Q: What does AM05 give for a neutral Sc-on-Al antisite in ScGa2AlN4 [P-4m2] (32-atom cell, from the pure elements) (remark: doubtful: it includes the strain energy of another functional's geometry)?
A: The formation energy E_f is -0.23 eV.

Task: estimate the r²SCAN result for a neutral missing Sc atom (v_Sc) (next to 6 Al, 2 In and 6 Sc) in Sc6InAl5 [No. 71] (pure-element reservoirs, 24-atom supercell).
Answer: formation energy E_f 1.04 eV

Task: estimate the PBEsol result for a neutral missing Zn atom (v_Zn) in ZrTiZn4 [No. 216] (pure-element reservoirs, 24-atom supercell).
Answer: formation energy E_f 1.78 eV

Task: estimate the PBEsol result for a neutral missing Pt atom (v_Pt) (next to 1 Ge, 4 Pt and 5 Si) in Pt7PdGe3Si5 [No. 6] (pure-element reservoirs, 32-atom supercell).
Answer: formation energy E_f 1.96 eV

Task: estimate the GAM result for a neutral missing Zr atom (v_Zr) (14-fold site) in Zr6CoSe2 [No. 157] (pure-element reservoirs, 27-atom supercell) (remark: doubtful: it includes the strain energy of another functional's geometry).
Answer: formation energy E_f 3.02 eV

Task: estimate the PBEsol result for a neutral missing P atom (v_P) in SrAuP [No. 47] (pure-element reservoirs, 24-atom supercell).
Answer: formation energy E_f 1.68 eV

Q: What does MACE-MPA-0 (machine-learned potential) give for a neutral Nb vacancy (4-fold site) in Nb5S2 [I4/mmm] (35-atom cell, Nb-rich)?
A: The formation energy E_f is 1.46 eV.

Q: What does rVV10 give for a neutral missing S atom (v_S) (site 1 of 2) in Zr3S4Se2 [No. 164] (pure-element reservoirs, 36-atom supercell)?
A: The formation energy E_f is 3.97 eV.

Q: What does r²SCAN+D3(BJ)-ATM give for a neutral Ca-on-Ru antisite defect (Ca_Ru) in CaRu2O6 [No. 162] (pure-element reservoirs, 27-atom supercell) (remark: doubtful: the cells may be in different spin or electronic states, so their differences needn't come from the stated change)?
A: The formation energy E_f is -3.63 eV.

Q: What does r²SCAN+D3(BJ)-ATM give for a neutral missing Ru atom (v_Ru) in Ru2O5 [No. 12] (28-site supercell, μ_O at the O-rich limit)?
A: The formation energy E_f is 1.84 eV.

Q: What does MACE-MPA-0 (machine-learned potential) give for a neutral Se interstitial (Se_i) in Zn2SSe [No. 8] (pure-element reservoirs, 24-atom supercell)?
A: The formation energy E_f is 2.36 eV.

Task: estimate the PET-OMAD-S (machine-learned potential) result for a neutral Sn-on-Zr antisite (14-fold site) in Zr6Sn2O [P4/mnc] (36-atom cell, from the pure elements) (remark: doubtful: it relaxed to a cell whose proportions differ from the given one's by over 8%).
Answer: formation energy E_f 0.95 eV

Task: estimate the PET-OMat-S (machine-learned potential) result for a neutral Pt-on-Hf antisite defect (Pt_Hf) in HfPt5Al [No. 123] (pure-element reservoirs, 28-atom supercell).
Answer: formation energy E_f 4.79 eV

Q: What does PET-OMAD-S (machine-learned potential) give for a neutral missing Sc atom (v_Sc) in YScAsSe [No. 160] (pure-element reservoirs, 28-atom supercell)?
A: The formation energy E_f is 3.22 eV.

Task: estimate the PBEsol result for a neutral missing Hg atom (v_Hg) (site 1 of 4) in CdHg4Se3Te2 [No. 8] (pure-element reservoirs, 30-atom supercell) (remark: doubtful).
Answer: formation energy E_f 1.80 eV

Q: What does r²SCAN give for a neutral W vacancy in Rb2WClBr5 [I4mm] (36-atom cell, from the pure elements) (remark: doubtful: a missing or small moment may come from starting with too little spin, or none)?
A: The formation energy E_f is 2.01 eV.

Q: What does MACE-MPA-0 (machine-learned potential) give for a neutral Tl-on-Co antisite defect (Tl_Co) in TlCoCl3 [No. 194] (pure-element reservoirs, 30-atom supercell)?
A: The formation energy E_f is 0.00 eV.

Task: estimate the LDA result for a neutral missing P atom (v_P) in SiP [No. 164] (36-site supercell, μ_P at the P-rich limit) (remark: doubtful: it includes the strain energy of another functional's geometry).
Answer: formation energy E_f 2.94 eV

Task: estimate the LDA result for a neutral missing S atom (v_S) (3-fold site) in a sheet of Sb2STe2 (pure-element reservoirs, 40-atom supercell) (remark: doubtful: it includes the strain energy of another functional's geometry).
Answer: formation energy E_f 1.80 eV

Q: What does rev-vdW-DF2 give for a neutral missing Ga atom (v_Ga) in La5Pd2Ga [No. 69] (pure-element reservoirs, 32-atom supercell) (remark: doubtful: it includes the strain energy of another functional's geometry)?
A: The formation energy E_f is 2.15 eV.

Q: What does PBEsol give for a neutral missing Mg atom (v_Mg) (next to 6 Mg and 4 Rh) in CaMg8Rh4 [No. 12] (pure-element reservoirs, 26-atom supercell)?
A: The formation energy E_f is 1.83 eV.

Task: estimate the r²SCAN result for a neutral Te-on-Mo antisite defect (Te_Mo) (site 2 of 3) in Mo6MnTe6 [No. 12] (pure-element reservoirs, 26-atom supercell) (remark: not the ground state; doubtful: it includes the strain energy of another functional's geometry).
Answer: formation energy E_f 2.91 eV

Task: estimate the optB88-vdW result for a neutral Nb-on-Pd antisite defect (Nb_Pd) (site 3 of 4) in YNb2Pd9 [No. 123] (pure-element reservoirs, 24-atom supercell) (remark: doubtful: it includes the strain energy of another functional's geometry).
Answer: formation energy E_f 0.06 eV

Q: What does r²SCAN give for a neutral missing Sn atom (v_Sn) (9-fold site) in Ti5Sn4 [No. 193] (36-site supercell, μ_Ti at the Ti-rich limit)?
A: The formation energy E_f is 2.77 eV.

Task: estimate the HSE06 result for a neutral As-on-Ga antisite defect (As_Ga) in InGaAs2 [No. 26] (pure-element reservoirs, 32-atom supercell) (remark: doubtful: it includes the strain energy of another functional's geometry).
Answer: formation energy E_f 2.29 eV

Task: estimate the r²SCAN result for a neutral missing Si atom (v_Si) (site 1 of 5) in SnSi5CGe5 [No. 25] (pure-element reservoirs, 48-atom supercell).
Answer: formation energy E_f 2.64 eV

Q: What does PET-MAD-S 1.6 (machine-learned potential) give for a neutral missing Nb atom (v_Nb) (site 1 of 2) in a sheet of SnTiNb2S8 (pure-element reservoirs, 36-atom supercell)?
A: The formation energy E_f is 4.10 eV.

Task: estimate the r²SCAN result for a neutral Se interstitial in NaCuMnSe2 [Cm] (30-atom cell, from the pure elements) (remark: doubtful: it includes the strain energy of another functional's geometry).
Answer: formation energy E_f 2.84 eV

Q: What does PBEsol give for a neutral In vacancy in Mg9In2Sn [P4/mmm] (24-atom cell, from the pure elements)?
A: The formation energy E_f is 1.47 eV.

Q: What does r²SCAN+rVV10 give for a neutral missing Ba atom (v_Ba) (14-fold site) in Ba3InSe4Cl [No. 140] (pure-element reservoirs, 36-atom supercell)?
A: The formation energy E_f is 8.08 eV.

Q: What does TM give for a neutral Al-on-In antisite defect (Al_In) in In2GaAl4P7 [No. 44] (pure-element reservoirs, 28-atom supercell) (remark: doubtful: it includes the strain energy of another functional's geometry)?
A: The formation energy E_f is -0.69 eV.

Q: What does r²SCAN give for a neutral missing Mg atom (v_Mg) (site 1 of 3) in Mg3CdZn2Te6 [No. 8] (pure-element reservoirs, 36-atom supercell)?
A: The formation energy E_f is 4.14 eV.